Simulation summary

When the (100) face of ScRu₂P₂ (I4/mmm) (4.0 Å film) is calculated with DFT-HSE06, the calculated band gap Eg is 0.00 eV.

We ran DFT-PBEsol on the (001) face of YScSb₂ (Pmmn) (8.4 Å film) and found that its vacuum work function is 3.98 eV.

When Zr₂TaSnSe₈ (Pm) is calculated with rev-vdW-DF2 (remark: doubtful: it includes the strain energy of another functional's geometry), the formation energy is -0.92 eV atom⁻¹.

We ran HISS on a sheet of CuC₂NH₂Br (P-1) (1 layer) and found that its EA is 3.35 eV.

When the (100) face of Y₂MnAsO₈ (I-4m2) (10.6 Å film) is calculated with DFT-PBEsol, the maximum local spin moment is 1.430 μ_B.

We ran DFT (LDA) on the (10-10) surface of IrNi5 (P-62m) (3.8 Å film) and found that its vacuum work function is 4.64 eV.

When the (0001) face of Cu₂Ni₃Ge₂ (R-3m) (12.3 Å film) is calculated with optPBE-vdW, the calculated band gap Eg is 0.00 eV.

We ran r2SCAN+rVV10 on a neutral As vacancy (site 3 of 6) in In4Al3As6Sb (Cm) (42-atom cell, from the pure elements) (remark: doubtful: it includes the strain energy of another functional's geometry) and found that its E_form is 2.86 eV.

When CaMgBi (I4/mmm) is calculated with PET-OMat-S (machine-learned potential), the cell volume per atom is 28.7 Å^3/atom.

We ran DFT-HSE06 on the (100) face of Hf₄VN₄ (I4/m) (6.9 Å film) (remark: doubtful: it includes the strain energy of another functional's geometry) and found that its specific surface energy is 1.98 J m⁻².

We ran DFT-PBEsol on a neutral vacant titanium site (Va(Ti)) in Ti₂VO₆ (P4₂/mnm) (36-atom cell) and found that its average outward relaxation of the first-neighbor shell around the defect is 0.133 angstrom and its greatest distance moved by any host atom is 0.248 angstrom.

We ran MACE-MPA-0 (machine-learned potential) on the (10-10) face of MnPdS₂ (R-3m) (5.4 Å film) and found that its specific surface energy is 0.47 J m⁻².

When a cadmium-on-manganese substitution (Cd(Mn)) in Li₂MnBr₅ (Cm) (1 in 4) is calculated with DFT-PBEsol, the substitution energy E_sub is 0.61 eV.

We ran DFT-r2SCAN on cubic dipotassium hexabromorhenate (remark: not the ground state) and found that its ν (Hill average) is 0.283, its longitudinal wave speed cL in a polycrystal is 2.459 km/s, its transverse elastic wave velocity in the polycrystal is 1.352 km/s and its ΘD (elastic) is 142.0 K.

We ran SG4 on Ta2WTeS5 (Cm) and found that its density of electronic states g(E) within roughly 0.4 eV on either side of the Fermi level is 0.272 states/eV per atom.

When the (010) face of Ag₂CrGaF₈ (Cmmm) (7.6 Å film) is calculated with HISS, the VBM depth below vacuum is 9.04 eV.

We ran r2SCAN+SOC on a neutral vacant phosphorus site (Va(P)) in a sheet of AsP (32-atom cell, P-rich) (remark: doubtful: it includes the strain energy of another functional's geometry) and found that its E_form is 2.05 eV.

When AlGaB4 (Immm) is calculated with OFR2 (remark: doubtful: it includes the strain energy of another functional's geometry), the mixing enthalpy with respect to P6/mmm AlB₂ and P6/mmm GaB₂ is 15.16 meV/atom.

We ran r2SCAN+D3(BJ)-ATM+SOC on Y2Hf3Zn2 (R3m) and found that its density of electronic states g(E) within roughly 0.4 eV on either side of the Fermi level is 0.653 states/eV per atom.

We ran PBEsol+DMFT on MgCr2O4 (Cmcm) (remark: not the ground state) and found that its maximum long-time d-shell magnetic moment in the paramagnetic phase is 2.897 μ_B and its maximum instantaneous local moment of a d shell is 3.039 μ_B.

When La substituting for Ba in Ba2CuO3 (Immm) (1 in 10) is calculated with DFT-r2SCAN, the a-axis lattice constant is 3.742 angstrom, the cell length b is 4.169 angstrom, the c is 12.96 angstrom, the average nearest-neighbor distance at the 7-coordinate dopant site is 2.552 angstrom and the relative change in volume per atom is -0.993 %.

When the (101) face of CaLaCo₄As₄ (P4/mmm) (3.7 Å film) is calculated with PET-OMat-S (machine-learned potential), the specific surface energy is 0.92 J m⁻².

We ran DFT-HSE06 on a sheet of cobalt(II) hexafluoroantimonate (P-1) (2 layers) and found that its calculated band gap Eg is 4.57 eV.

We ran PET-OMat-S (machine-learned potential) on MgNi₄P₂ (R-3m) and found that its lowest optical phonon frequency at Γ (imaginary shown as negative) is 92.31 cm-1.